Simulation summary

Formula	Case	Functional	Remark	Through-thickness electric field in the film (positive along P, negative against it) [MV/cm]
ferroelectric o-phase (Pca21) Hf0.5Zr0.5O2 (001) layer between two grounded Ti-terminated TiN (111) contacts	8 cation planes thick, ordered alloy, rock-salt TiN strained to fit the film, abrupt single-domain model, polarization counted from cubic fluorite, with Y in place of all the outermost cations and 1/2 O removed for each outermost cation at its top interface, polarized toward the top interface	r²SCAN+rVV10	not checked against measurements	-1.8
short-circuited W(110)/Pca2_1-Hf0.5Zr0.5O2(001)/W(110) heterostructure	8 cation planes thick, ordered alloy, bcc W strained to fit the film, abrupt single-domain model, polarization counted from cubic fluorite, with Hf in place of all the outermost cations at its top interface, polarized toward the top interface	TASK on r²SCAN+rVV10 geometries	not checked against measurements	2.8
wurtzite-type Al0.67Sc0.33N(0001) capacitor with Ti-terminated TiN(111) electrodes at zero bias	8 cation planes thick, ordered alloy with zigzag chains of the rarer cation, rock-salt TiN strained to fit the film, single domain, with 1/3 O added for each outermost cation at its top interface, polarized toward the top interface	LDA on r²SCAN+rVV10 geometries	not checked against measurements; the electrode is strained by up to 5.6%	4.5